{"formula": "Cu2CdZnO4", "sg": "P4/mmm", "xc": "DFT (PBE)", "average DOS within approximately ±0.2 eV of the Fermi level [states/eV per atom]": 0.517}
{"formula": "WVSi2", "sg": "Pmm2", "case": "+1.2% biaxial strain in the (010) plane", "xc": "DFT (PBE)", "average DOS within approximately ±0.2 eV of the Fermi level [states/eV per atom]": 0.619, "mean magnitude of the group velocity on the Fermi surface [10⁵ m/s]": 3.432, "elastic strain energy [meV per atom]": 1.588, "mean in-plane normal stress in the tension-positive convention [GPa]": 1.790}